{"formula": "Mg₂ZnO₃ (magnesium zinc oxide)", "sg": "P2/m", "xc": "HSE06@PBE", "calculated widest gap near the Fermi level [eV]": 4.811, "calculated gap between filled and empty levels [eV]": 4.811}